{"compound": "CaFO3Sc2", "space_group": "Cmcm, No. 63", "method": "DFT (PBEsol)", "ΔE_f [eV/atom]": -3.39}
{"compound": "AlCu2NiS4", "space_group": "I-4, No. 82", "system": "neutral copper vacancy (VCu)", "method": "r2SCAN meta-GGA", "vacancy-induced change in total magnetic moment [Bohr magnetons]": 0.04}
{"compound": "IrSe3Tb", "space_group": "Cmcm, No. 63", "method": "HSE06 hybrid DFT", "remark": "4f levels left out", "calculated minimum direct energy gap [eV]": 0.73, "calculated band gap including spin-orbit coupling [eV]": 0.66}
{"compound": "Cd5S4Se", "space_group": "I4/m, No. 87", "system": "chlorine-on-sulfur substitution (ClS)", "method": "a hydrogen-like model (on r2SCAN's band mass)", "remark": "a hydrogen-like estimate", "dopant donor level below the CBM [eV]": 0.00, "distance of the deepest charge transition level from the closer band edge [eV]": 0.00}
{"compound": "Ge3Mn2O18Sr6Ti", "space_group": "Cmmm, No. 65", "method": "r2SCAN meta-GGA", "modulus of elasticity in shear [GPa]": 131, "Young's modulus E [GPa]": 320}
{"compound": "TlRhO3", "space_group": "Pnma", "method": "r2SCAN meta-GGA", "atomic volume [Å3/atom]": 11.7}
{"compound": "In6N4Ni13Pd5", "space_group": "P4/mmm, No. 123", "system": "(102) face, nonmagnetic calculation", "method": "r2SCAN meta-GGA", "surface formation energy [J/m2]": 1.47}
{"compound": "Ag2HgSnTe4", "space_group": "I-42m, No. 121", "method": "r2SCAN+rVV10", "magnetic moment per atom [μB per atom]": 0.00}